- FeRuAl6 in Pmn21: r2SCAN-L (remark: doubtful: it includes the strain energy of another functional's geometry) energy relative to the composition-weighted average of FeAl₃ and RuAl₃ in their P42/mnm forms 5.902 meV atom⁻¹
- Ba₂Al in C2/m, (010) surface, 9.1-Å-thick slab: DFT (PBEsol) average DOS within approximately ±0.2 eV of the Fermi level 1.127 states/eV per atom
- IrRh₄In₅ in P4/mmm, (110) surface, 8.8-Å-thick slab: hybrid DFT (HSE06) electron work function 4.5 eV
- WB₂ in R3̄m, (112̄0) surface, 9.0-Å-thick slab: r2SCAN+SOC average DOS within approximately ±0.2 eV of the Fermi level 0.368 states/eV per atom